niobium disulfide (NbS₂) [R3̄m, no. 166]
functional: DFT-LDA
remark: doubtful: it includes the strain energy of another functional's geometry
ΔHf: -1.2 eV/atom
expt.: NbS2 (phase not stated): formation enthalpy = -356 kJ/mol (298.15 K)

Y₄Rh₃Au [P4/mmm, no. 123], Y_Rh× defect (site 2 of 2), 32-atom cell
functional: optB88-vdW
DOS within ~0.4 eV of EF: 0.655 states/eV per atom

La₄Pt [I4/m, no. 87], Cᵢ× defect, 25-atom cell, from the pure elements
functional: DFT (PBEsol)
E_form: 0.1 eV

Ti4ZnN2 [Cmcm], neutral N vacancy, 42-atom cell
functional: hybrid DFT (HSE06)
DOS within ~0.4 eV of EF: 0.355 states/eV per atom

Sr₃BeN₂O [P4/mmm, no. 123], Mg_Be defect, 1 in 4
functional: WC
remark: doubtful: it includes the strain energy of another functional's geometry
energy of substitution: 2.1 eV

Sc₂CrF₈ [C2/m, no. 12]
functional: r2SCAN+SOC
magnetization M: 0.4 Bohr magnetons per atom

HfFe₆Ga₆ [Immm, no. 71], Hf_Ga× defect (site 1 of 3), 26-atom cell
functional: DFT (r2SCAN)
DOS within ~0.4 eV of EF: 0.486 states/eV per atom
spin polarisation near the Fermi level: 0.19 %
net magnetic moment of the simulation cell (spin only): 27.37 Bohr magnetons
highest spin magnetic moment among all atomic sites: 2.626 Bohr magnetons

YPd₂Si [P6₃/mmc, no. 194], (101̄0) surface plane, 11.0 Å film
functional: AM05
calculated Eg: 0.0 eV

Pb₂CdSe₂Te [P3̄m1, no. 164], Cd_Pb× defect, 24-atom cell, from the pure elements
functional: hybrid DFT (HSE06)
remark: doubtful: it includes the strain energy of another functional's geometry
E_form: 0.2 eV

Fe3Ge [Pm-3m], Mn substituting for Ge, 1 in 8
functional: DFT (PBEsol)
remark: doubtful
energy of substitution: 0.4 eV

CaCuBi [F4̄3m, no. 216], (110) surface plane, 11.6 Å film
functional: PBEsol+D3(BJ)
remark: doubtful: it includes the strain energy of another functional's geometry
surface energy γ: 1.3 J m⁻²

Rb₃CrH₆ [Fm3̄m, no. 225], Sr_Rb defect (12-fold site), 1 in 12
functional: DSH
remark: doubtful
net magnetic moment of the simulation cell (spin only): 11 Bohr magnetons